DFT results

We ran HSE03 on ordered In0.375Ga0.5Al0.125N (R3m, No. 160) and found that its calculated largest energy gap near the Fermi level is 1.135 eV and its calculated occupied-unoccupied gap is 1.135 eV.

When Tl2ZnI4 (P21, No. 4) is calculated with DFT (r2SCAN), the calculated largest energy gap near the Fermi level is 3.279 eV and the calculated occupied-unoccupied gap is 3.279 eV.